DFT results

Sc(Si) in 4H-SiC (P63mc) (4H polytype, charge 0, spin 1/2, on the quasi-cubic site of Si, about Cs symmetry, nucleus: Sc with 4 C at 2.10 to 2.16 Å, part of the defect, 2.16 Å from the atom with the most spin) was studied in PBEsol on HSE06 geometries (remark: transition-metal guests' couplings missed their lab check), where its a_iso(⁴⁵Sc) equals -13.6 MHz and its (A∥ − a_iso)/2 for the ⁴⁵Sc nucleus equals 22.4 MHz.